Simulation summary

1. Hf12ZrN7 [R-3]: r²SCAN states at the Fermi level per eV per atom of its element (Hf 5d) 0.81, states at the Fermi level per eV per atom of its element (Zr 4d) 0.26, states at the Fermi level per eV per atom of its element (N 2p) 0.10
2. BaIn2Pd2 [No. 129]: r²SCAN states at the Fermi level per eV per atom of its element (Ba 5d) 0.55, states at the Fermi level per eV per atom of its element (Pd 4d) 0.20, states at the Fermi level per eV per atom of its element (In 5s) 0.068, states at the Fermi level per eV per atom of its element (In 5p) 0.69